Simulation summary

compound  space group  case  theory  work function [eV]
NaBa2Y3Ag3Te9  Cmcm  (011) surface  PBEsol  5.1